Relaxed structures from a DFT study of these cases:
- H2 adsorbed on a full inhibitor layer of 3-hexyne (bound by hexyne + H* → C6H11*; 2.7 per nm²) on amorphous MoO3 with 4.1 OH per nm² (a model of molybdenum's native oxide)
- the reaction C6H11* + H2 → C6H12 + H* at a full inhibitor layer of 3-hexyne (bound by hexyne + H* → C6H11*; 2.7 per nm²) on amorphous MoO3 with 4.1 OH per nm² (a model of molybdenum's native oxide)
- the reaction C6H11O* + H2 → C6H12O + H* at a full inhibitor layer of 3-hexyne (bound by hexyne + H* → C6H11*; 2.7 per nm²) on amorphous MoO3 with 4.1 OH per nm² (a model of molybdenum's native oxide)

They can include metastable forms and reference structures, such as a clean host or a free molecule. Learned potentials proposed many of the starting structures, and made any amorphous part.

A slab (C24H48Mo24O75), relaxed in r2SCAN+rVV10 with the first 43 atoms held:
171
Lattice="13 0 0 -6.5 11.2583 0 0 0 32.5" pbc="T T F"
O -2.151 4.494 6
O -0.95 9.185 7.229
O 8.567 1.091 7.396
Mo -2.117 4.834 7.626
O -1.539 6.527 7.747
O 6.435 5.624 7.984
O 9.152 5.327 8.115
O -0.499 4.087 8.322
O 10.257 3.019 8.43
O 5.813 8.746 8.506
O 2.169 2.164 8.592
O 3.189 4.625 8.637
Mo -1.074 8.255 8.609
O 0.763 7.199 8.722
Mo 8.963 1.84 8.828
O 2.924 8.847 8.979
O 7.749 3.328 9.081
Mo 7.602 5.463 9.164
O -2.623 8.65 9.317
O 4.824 2.537 9.488
Mo 2.947 3.269 9.6
O 0.022 9.267 9.84
O 9.829 0.616 9.915
O -0.38 1.605 9.937
O 7.693 7.056 9.885
Mo 1.635 8.255 9.87
Mo -0.291 3.282 9.985
O -5.095 9.765 10.029
O 7.378 1.193 10.089
Mo 6.277 8.704 10.109
O -2.503 11.09 10.23
Mo 6.331 2.698 10.397
O 1.331 3.843 10.587
O 6.424 4.612 10.554
O -1.199 6.78 10.633
O 5.244 7.024 10.683
O 5.21 9.742 10.908
Mo -3.538 9.984 10.949
O 9.081 5.018 10.977
O -1.529 3.874 11.064
O 2.178 7.141 11.236
O 3.85 4.557 11.278
O 2.118 9.838 11.312
O 3.036 2.05 11.472
Mo 9.011 0.26 11.626
O 9.058 2.454 11.73
Mo 4.898 5.766 11.883
O -2.693 8.607 11.994
O 5.97 2.438 12.054
Mo 9.645 4.05 12.312
Mo -1.502 7.239 12.251
O 7.236 8.254 12.328
O -4.089 10.878 12.364
O 10.317 0.214 12.663
O 0.164 7.748 12.772
O 7.521 0.506 12.862
O 0.819 1.921 13.021
O 6.115 5.104 13.044
O -2.159 5.781 12.954
Mo 2.714 1.665 13.138
O 3.915 6.683 13.082
Mo 1.952 7.055 13.199
O 11.107 3.163 13.504
O 4.557 0.743 13.616
O 8.566 4.413 13.628
O 1.467 5.542 13.752
O 3.233 3.057 13.926
Mo 6.268 1.187 13.993
Mo 7.135 8.399 14.052
Mo -0.523 2.311 14.267
O -1.826 8.019 14.47
O 2.18 8.126 14.523
O 5.816 9.506 14.475
O 6.483 2.884 14.64
O 6.866 6.8 14.771
O -4.349 8.959 14.789
Mo 6.582 4.787 14.916
O 2.172 0.688 14.956
H 2.851 9.536 14.966
O 11.91 0.865 15.083
H -2.208 10.685 15.065
H 9.188 1.461 15.226
H 9.069 2.197 15.207
O 3.313 10.367 15.267
O 6.549 0.265 15.372
O 0.221 3.289 15.421
O 5.096 4.956 15.651
H 2.254 5.525 15.943
O -2.473 10.306 15.924
H -0.11 5.953 15.956
Mo -2.631 8.215 15.965
O -3.503 6.682 16.166
Mo 4.925 10.293 16.162
O 7.714 4.811 16.294
O -2.114 4.293 16.409
Mo -4.366 11.009 16.47
C 0.515 6.442 16.699
O -6.102 10.605 16.659
O 4.809 8.76 16.84
C 1.9 5.911 16.899
O -1.254 7.93 17.122
H 5.888 2.766 17.184
Mo 9.538 4.891 17.226
H 2.578 6.721 17.183
H 7.226 7.423 17.259
H 1.644 9.718 17.311
C 0.004 7.464 17.403
O -3.908 9.182 17.39
H -0.629 2.211 17.451
O 10.991 0.101 17.593
H 1.351 3.941 17.613
O 2.477 0.837 17.707
H 5.219 1.257 17.803
H 7.695 1.176 17.934
C 1.983 4.774 17.921
H 0.048 10.197 17.874
O 8.863 3.294 18.001
H 3.011 4.41 17.988
C 5.777 2.153 18.078
H 4.893 6.614 18.136
C 0.956 9.66 18.157
H 6.068 5.31 18.299
C 7.418 7.758 18.274
C -1.07 2.058 18.431
C 0.65 8.21 18.521
C -4.641 8.682 18.465
C 11.183 0.958 18.617
O -2.95 5.714 18.626
C 7.144 1.782 18.658
H 5.182 2.718 18.797
C 5.579 6.129 18.831
H 1.564 7.685 18.804
H 1.666 5.104 18.913
C 7.989 2.976 18.989
H -0.608 4.031 19.015
H 1.409 10.175 19.004
H -2.149 9.66 19.292
C 6.602 7.124 19.367
H -0.02 8.175 19.386
C -0.768 3.062 19.493
H 4.225 9.632 19.503
H 7.004 1.171 19.554
H 1.333 2.516 19.648
H 4.994 5.691 19.644
H 9.431 0.513 19.719
H -4.491 10.367 19.741
C -4.236 9.3 19.763
C 10.515 0.504 19.877
H 6.087 7.899 19.946
H -2.459 8.088 20.036
C -2.742 9.142 20.048
C 7.946 3.694 20.123
H 7.271 6.616 20.074
H -1.625 3.186 20.162
H 8.618 4.545 20.207
C 0.475 2.675 20.304
C 4.465 10.358 20.282
H 5.546 10.33 20.441
H -4.828 8.846 20.56
H 10.726 1.222 20.67
H 0.301 1.746 20.852
H 6.324 2.648 21.042
H 0.729 3.457 21.023
H -2.49 9.564 21.022
H 3.974 10.044 21.204
C 7.088 3.383 21.303
H 6.552 4.291 21.604
H 8.408 1.938 22.241
C 7.911 2.877 22.492
H 8.684 3.598 22.765
H 7.28 2.709 23.367

A slab (C24H46Mo24O75), relaxed in r2SCAN+rVV10 with the first 43 atoms held:
169
Lattice="13 0 0 -6.5 11.2583 0 0 0 32.5" pbc="T T F"
O -2.151 4.494 6
O -0.95 9.185 7.229
O 8.567 1.091 7.396
Mo -2.117 4.834 7.626
O -1.539 6.527 7.747
O 6.435 5.624 7.984
O 9.152 5.327 8.115
O -0.499 4.087 8.322
O 10.257 3.019 8.43
O 5.813 8.746 8.506
O 2.169 2.164 8.592
O 3.189 4.625 8.637
Mo -1.074 8.255 8.609
O 0.763 7.199 8.722
Mo 8.963 1.84 8.828
O 2.924 8.847 8.979
O 7.749 3.328 9.081
Mo 7.602 5.463 9.164
O -2.623 8.65 9.317
O 4.824 2.537 9.488
Mo 2.947 3.269 9.6
O 0.022 9.267 9.84
O 9.829 0.616 9.915
O -0.38 1.605 9.937
O 7.693 7.056 9.885
Mo 1.635 8.255 9.87
Mo -0.291 3.282 9.985
O -5.095 9.765 10.029
O 7.378 1.193 10.089
Mo 6.277 8.704 10.109
O -2.503 11.09 10.23
Mo 6.331 2.698 10.397
O 1.331 3.843 10.587
O 6.424 4.612 10.554
O -1.199 6.78 10.633
O 5.244 7.024 10.683
O 5.21 9.742 10.908
Mo -3.538 9.984 10.949
O 9.081 5.018 10.977
O -1.529 3.874 11.064
O 2.178 7.141 11.236
O 3.85 4.557 11.278
O 2.118 9.838 11.312
O 3.052 2.051 11.468
Mo 9.021 0.257 11.625
O 9.065 2.451 11.731
Mo 4.897 5.766 11.883
O -2.707 8.597 11.989
O 5.972 2.431 12.054
Mo 9.648 4.049 12.312
Mo -1.504 7.238 12.251
O 7.164 8.293 12.37
O -4.086 10.885 12.36
O 10.323 0.2 12.664
O 0.158 7.755 12.775
O 7.532 0.501 12.86
O 0.851 1.981 13.014
O 6.113 5.088 13.037
O -2.152 5.774 12.951
Mo 2.737 1.673 13.136
O 3.917 6.683 13.084
Mo 1.956 7.074 13.201
O 11.109 3.162 13.509
O 4.565 0.719 13.613
O 8.569 4.409 13.629
O 1.466 5.566 13.765
O 3.287 3.055 13.92
Mo 6.276 1.164 13.991
Mo 7.087 8.39 14.101
Mo -0.503 2.322 14.256
O -1.861 8.01 14.452
O 2.191 8.161 14.51
O 6.532 2.85 14.642
O 5.731 9.401 14.624
O 6.881 6.761 14.769
O -4.393 8.973 14.817
Mo 6.579 4.759 14.904
O 2.184 0.703 14.954
O 11.964 0.818 14.98
H 2.851 9.6 15.021
H -2.211 10.669 15.038
O 6.568 0.236 15.364
O 3.286 10.429 15.354
O 0.201 3.267 15.46
O 5.08 4.909 15.618
H 2.149 5.319 15.94
H -0.166 5.898 15.938
O -2.467 10.296 15.902
Mo -2.64 8.217 15.96
O -3.528 6.691 16.177
Mo 4.904 10.426 16.24
O 7.683 4.814 16.303
O -2.166 4.275 16.361
Mo -4.352 11.02 16.469
C 0.479 6.374 16.672
O -6.086 10.651 16.682
C 1.845 5.793 16.873
H 5.891 2.584 17.149
H 2.566 6.591 17.073
O -1.246 7.912 17.091
Mo 9.509 4.897 17.198
H 7.162 7.547 17.192
O 4.773 9.03 17.167
H 1.57 9.752 17.302
C 0.004 7.42 17.365
O -3.884 9.186 17.402
O 11.05 0.46 17.508
O 2.525 0.835 17.706
H 5.284 1.072 17.823
H 1.199 3.939 17.798
H 4.921 6.586 17.938
H -0.037 10.132 17.906
H 7.766 1.12 17.99
O 8.816 3.296 17.966
H 2.914 4.299 18.009
C 1.915 4.74 17.982
C 5.797 2.004 18.068
H -1.407 2.794 18.133
H 6.088 5.292 18.214
C 7.387 7.794 18.226
C 0.9 9.631 18.156
C 0.674 8.156 18.476
C -4.616 8.649 18.461
O -2.952 5.671 18.62
C 7.173 1.728 18.677
C 5.56 6.12 18.689
H 1.622 7.661 18.691
C 11.077 0.89 18.785
H 5.165 2.571 18.755
C 7.939 2.988 18.949
C 11.368 2.184 19.003
H 1.701 5.176 18.96
H 1.338 10.141 19.014
C 6.53 7.14 19.274
H -2.051 9.42 19.309
H 0.052 8.06 19.372
H 3.736 10.295 19.371
H 4.918 5.7 19.466
H 7.059 1.157 19.602
H 6.227 10.12 19.568
H -0.6 4.644 19.71
H 5.956 7.905 19.808
C -4.148 9.154 19.786
H -4.331 10.235 19.83
C 4.319 11.101 19.823
C 7.804 3.782 20.026
H 7.165 6.662 20.029
H -2.442 7.822 19.955
C -2.664 8.887 20.038
H 8.406 4.687 20.064
C -1.633 2.85 20.332
H 0.468 3.405 20.377
H 10.404 3.37 20.442
C 5.632 10.546 20.376
C -0.512 3.875 20.48
H 10.211 0.269 20.625
H -4.761 8.697 20.565
H 12.722 0.079 20.843
H 6.255 2.671 20.993
H -2.379 9.232 21.033
H 11.407 2.114 21.139
H 5.45 9.768 21.12
C 6.935 3.499 21.203
H 6.304 4.374 21.4
H -0.561 4.363 21.455
H 8.355 2.288 22.313
C 7.758 3.191 22.459
H 8.446 4.009 22.683
H 7.114 3.041 23.327

A slab (C18H36Mo24O74), relaxed in r2SCAN+rVV10 with the first 43 atoms held:
152
Lattice="13 0 0 -6.5 11.2583 0 0 0 32.5" pbc="T T F"
O -2.151 4.494 6
O -0.95 9.185 7.229
O 8.567 1.091 7.396
Mo -2.117 4.834 7.626
O -1.539 6.527 7.747
O 6.435 5.624 7.984
O 9.152 5.327 8.115
O -0.499 4.087 8.322
O 10.257 3.019 8.43
O 5.813 8.746 8.506
O 2.169 2.164 8.592
O 3.189 4.625 8.637
Mo -1.074 8.255 8.609
O 0.763 7.199 8.722
Mo 8.963 1.84 8.828
O 2.924 8.847 8.979
O 7.749 3.328 9.081
Mo 7.602 5.463 9.164
O -2.623 8.65 9.317
O 4.824 2.537 9.488
Mo 2.947 3.269 9.6
O 0.022 9.267 9.84
O 9.829 0.616 9.915
O -0.38 1.605 9.937
O 7.693 7.056 9.885
Mo 1.635 8.255 9.87
Mo -0.291 3.282 9.985
O -5.095 9.765 10.029
O 7.378 1.193 10.089
Mo 6.277 8.704 10.109
O -2.503 11.09 10.23
Mo 6.331 2.698 10.397
O 1.331 3.843 10.587
O 6.424 4.612 10.554
O -1.199 6.78 10.633
O 5.244 7.024 10.683
O 5.21 9.742 10.908
Mo -3.538 9.984 10.949
O 9.081 5.018 10.977
O -1.529 3.874 11.064
O 2.178 7.141 11.236
O 3.85 4.557 11.278
O 2.118 9.838 11.312
O 3.029 2.046 11.472
Mo 9.018 0.258 11.623
O 9.065 2.455 11.735
Mo 4.892 5.77 11.887
O -2.69 8.609 11.993
O 5.971 2.434 12.054
Mo 9.648 4.055 12.311
Mo -1.495 7.244 12.252
O 7.246 8.239 12.308
O -4.093 10.876 12.363
O 10.322 0.207 12.664
O 0.173 7.763 12.757
O 7.528 0.503 12.855
O 0.807 1.919 13.02
O 6.104 5.093 13.038
O -2.156 5.785 12.951
Mo 2.71 1.667 13.14
O 3.92 6.709 13.086
Mo 1.971 7.118 13.216
O 11.113 3.18 13.499
O 4.553 0.748 13.618
O 8.566 4.419 13.626
O 1.489 5.632 13.834
O 3.221 3.067 13.918
Mo 6.272 1.17 13.988
Mo 7.161 8.373 14.032
Mo -0.519 2.334 14.268
O -1.8 8.016 14.464
O 2.174 8.249 14.498
O 5.84 9.479 14.483
O 6.547 2.85 14.641
O -4.324 8.935 14.747
O 6.888 6.777 14.753
Mo 6.611 4.763 14.908
O 2.175 0.696 14.95
O 11.883 0.893 15.09
H 2.685 9.661 15.09
H -2.219 10.689 15.05
O 3.281 10.441 15.306
O 6.564 0.23 15.353
O 0.251 3.32 15.39
O 5.114 4.911 15.627
O -2.48 10.307 15.908
H -0.237 5.905 16.003
Mo -2.615 8.214 15.957
H 2.037 5.157 16.136
Mo 4.914 10.345 16.093
O -3.47 6.672 16.154
O -2.141 4.216 16.312
O 7.721 4.813 16.298
Mo -4.37 11.006 16.463
O -6.104 10.593 16.62
C 0.407 6.338 16.764
C 1.694 5.637 17.053
O -1.246 7.956 17.123
O 4.696 9.046 17.128
H 5.938 2.543 17.152
Mo 9.57 4.857 17.186
H 7.153 7.505 17.153
H 2.464 6.355 17.349
H 11.303 0.231 17.351
C -0.03 7.41 17.441
O -3.914 9.168 17.364
H 1.655 9.624 17.377
O 2.451 0.826 17.709
H 4.898 6.594 17.804
H 5.313 1.073 17.899
H 0.766 3.845 17.854
O 8.86 3.285 17.985
H 0.073 10.134 17.956
H 7.794 1.123 18.107
C 5.826 2.015 18.1
C 1.535 4.564 18.139
C 7.331 7.806 18.181
C 0.97 9.574 18.225
H 2.473 4.021 18.272
H 6.014 5.32 18.299
C -4.679 8.667 18.42
O -2.842 5.666 18.564
C 5.459 6.193 18.648
C 0.636 8.124 18.568
C 7.191 1.769 18.748
H 5.185 2.621 18.744
H 1.54 7.576 18.836
C 7.956 3.041 18.965
H 1.248 5.01 19.094
H 1.442 10.069 19.074
C 6.394 7.252 19.219
H -2.173 9.577 19.305
H 4.741 5.854 19.398
H -0.03 8.089 19.437
H 5.797 8.072 19.635
H 7.059 1.25 19.7
C -4.273 9.236 19.737
H -4.51 10.307 19.746
C 7.791 3.908 19.979
H 8.401 4.809 19.977
H -2.519 7.984 19.987
C -2.785 9.042 20.033
H 6.963 6.836 20.059
H -4.883 8.772 20.514
H -2.54 9.424 21.024
H 6.332 2.779 21.059
C 6.862 3.731 21.13
H 6.092 4.512 21.088
C 7.587 3.832 22.474
H 8.33 3.04 22.575
H 8.109 4.788 22.562
H 6.885 3.753 23.305
